DFT results

r2SCAN meta-GGA gives WC-type HfS a formation energy of -1.71 eV atom⁻¹. r2SCAN meta-GGA gives BeCu2Cl4 (I-42m, tetragonal) a formation energy of -1.02 eV atom⁻¹. PET-OMat-S (machine-learned potential) gives Fe3S4 (C2/m) a formation energy of -0.41 eV atom⁻¹. r2SCAN-L predicts that Cu3AgZn2Sn2S8 (P1, triclinic) (remark: doubtful: it includes the strain energy of another functional's geometry) has a formation energy of -0.49 eV atom⁻¹. GGA-PBEsol gives MgCdPt4Ga2 (Cmmm) a formation energy of -0.57 eV atom⁻¹. DFT-LDA gives MnPtCuAl (F-43m, cubic) (remark: doubtful: it includes the strain energy of another functional's geometry) a formation energy of -0.33 eV atom⁻¹. optB88-vdW gives Sc2Zn3In3 (Pmmm, orthorhombic) (remark: doubtful: it includes the strain energy of another functional's geometry) a formation energy of -0.30 eV atom⁻¹. GGA-PBEsol predicts that Nb2Mo3 (P4/mmm) has a formation energy of -0.11 eV atom⁻¹. GGA-PBEsol gives Hf5Zr3In2Bi2 (Imm2, orthorhombic) a formation energy of -0.23 eV atom⁻¹. HSE06 hybrid DFT predicts that RbSr2TaO5 (Immm, orthorhombic) has a formation energy of -2.80 eV atom⁻¹. HSE06 hybrid DFT predicts that CsRbAs3 (Fmmm) has a formation energy of -0.49 eV atom⁻¹. HSE06 hybrid DFT gives ZrIrAs (P-62m) (remark: doubtful: it includes the strain energy of another functional's geometry) a formation energy of -1.03 eV atom⁻¹.